Calculations on polar orthorhombic (Pca21) HfO2 with Ce on 12.5% of the cation sites, with the dopants clustered on neighbouring sites (stress-free, Hf28Ce4O64 cell, uniform polarization reversal with oxygen crossing the cation planes, through Pbcm) with r2SCAN+rVV10 yield a mean distance moved by the anions relative to the cations of 0.743 Å and an effective charge of an anion over its travel of -2.05 e.